formula & system & method & remark & vacancy–Ga distance (2 nearest Ga atoms) [Å] & separation between the vacancy site and its nearest O neighbour [Å] & radial distance r from the vacancy centre (3rd nearest Ga atom) [Å] \\
\hline
beta-Ga₂O₃ & vacancy on the O sublattice, threefold-coordinated O site with two octahedral Ga neighbors, +2 charge state & DFT-PBEsol & a lower structure may have been missed; this charge state may not be the stable one & 2.21 & 2.52 & 2.81 \\